* Si dangling bond (backed by two O and one Si) with Al in place of the Si near the interface of SiO2 on Si(110), within non-crystalline SiO$_2$, 1.4 Å from interface no. 1: HISS (remark: one site in one model; shallow levels aren't counted) stable charge state throughout the Si band gap 0.00 e